compound, symmetry, functional, ΔEf [eV per atom]
LiV4OF11, P1, r2SCAN+U, -3.1
CoSc₂TiO₆, R3, r2SCAN+U, -3.2
La₃Au₂Sn₂, C2/m, DFT (r2SCAN), -0.9
Ca₃MgAg₄, P4/mmm, DFT (r2SCAN), -0.2
Cu₂PtO₅, C2/c, DFT (r2SCAN), -0.6
LiZnNiF₆, P4₂nm, r2SCAN+U, -2.4
Mg₂Ir₅SiB₂, P4/mbm, DFT (r2SCAN), -0.7
Hf₃Co₂Ir, P4/mmm, DFT (r2SCAN), -0.6
C₁₅H₈N₂OS, P2₁, r2SCAN+rVV10, 0.0
La₆Co₁₃Bi, I4/mcm, DFT (r2SCAN), -0.2
La₂Ni₄Ge₃P, P-4m2, DFT (r2SCAN), -0.8
Sr₄Ir₃C₅, C2/m, DFT (r2SCAN), -0.2